Simulation summary

[SevenNet-l3i5 (machine-learned potential)] BaSrMgGa2Bi4 (space group #8): bulk modulus = 28 GPa
[PET-OMat-S (machine-learned potential)] AgZr3C2 (space group #194): bulk modulus = 130 GPa
[PET-OMat-S (machine-learned potential)] Pd9NiSb2 (space group P4/mmm): bulk modulus = 149 GPa
[MACE-MPA-0 (machine-learned potential)] CaPdSn (space group #14): bulk modulus = 49 GPa
[hybrid DFT (HSE06)] infinite-layer YNiO2 (space group #123) (remark: doubtful): bulk modulus = 164 GPa
[hybrid DFT (HSE06)] Sc4Ag2HgAl (space group #166), on the lattice of Sc4Ag2ZnAl: bulk modulus = 96 GPa
[DFT-LDA] hcp Cu (space group #194): bulk modulus = 185 GPa [lab value: Cu (Fm-3m): bulk modulus = 140 GPa (293 K, soft)]
[SevenNet-l3i5 (machine-learned potential)] LuZnGe (space group #194): bulk modulus = 72 GPa
[GAM] Ag2UF6 (space group P-62m): bulk modulus = 60 GPa
[DFT (r2SCAN)] Pd3NiAu2 (space group P4/mmm), on the lattice of Pd3NiCu2: bulk modulus = 354 GPa
[DFT (PBEsol)] HfZrTi2Fe2Ru2 (space group #115): bulk modulus = 204 GPa
[SevenNet-l3i5 (machine-learned potential)] CoPdAu2Sn4 (space group #12): bulk modulus = 90 GPa
[DFT (r2SCAN)] K2GeBr4 (space group #139): bulk modulus = 19 GPa
[DFT (r2SCAN)] KAlBiH (space group #156): bulk modulus = 25 GPa
[DFT (PBEsol)] MgZrCu (space group #129): bulk modulus = 72 GPa
[DFT (r2SCAN)] Hf8Ru3Au (space group #123): bulk modulus = 152 GPa
[DFT (PBEsol)] YSn3 (space group #139): bulk modulus = 62 GPa
[DFT (PBEsol)] Ta7Ni (space group Im-3m): bulk modulus = 209 GPa
[PET-OMAD-S+D3(BJ) (machine-learned potential)] As2S2Se (space group #160): bulk modulus = 53 GPa
[DFT (r2SCAN)] Ni7Cd (space group #225) (remark: doubtful): bulk modulus = 187 GPa
[rVV10] TaSn2S6 (space group #148): bulk modulus = 37 GPa
[hybrid DFT (HSE06)] Rb2CdTiO4 (space group #82): bulk modulus = 46 GPa
[PET-OMat-S (machine-learned potential)] RuZrTaN2 (space group #160): bulk modulus = 256 GPa
[DFT (PBEsol)] Nb7Ni (space group #229), on the lattice of V7Ni: bulk modulus = 487 GPa
[PET-OMAD-S (machine-learned potential)] BaIn6Pb2 (space group #123) (remark: doubtful: it relaxed to a cell whose proportions differ from the given one's by over 8%): bulk modulus = 34 GPa
[MACE-MPA-0 (machine-learned potential)] Ni3Tl2SeS (space group #160), on the lattice of Pd3Tl2SeS: bulk modulus = 16 GPa
[PET-OMAD-S (machine-learned potential)] Ga2NP (space group #31): bulk modulus = 113 GPa
[PET-OMat-S (machine-learned potential)] ScAgCu4 (space group F-43m): bulk modulus = 108 GPa
[DFT (r2SCAN)] Au3NbS2Se2 (space group Cmm2): bulk modulus = 37 GPa
[DFT (PBEsol)] NiMoCl6 (space group #148): bulk modulus = 38 GPa
[hybrid DFT (HSE06)] Rb3NbO4 (space group I-42m): bulk modulus = 30 GPa
[DFT (PBEsol)] TiTaNiGa5 (space group #123), on the lattice of TiTaNiAl5: bulk modulus = 128 GPa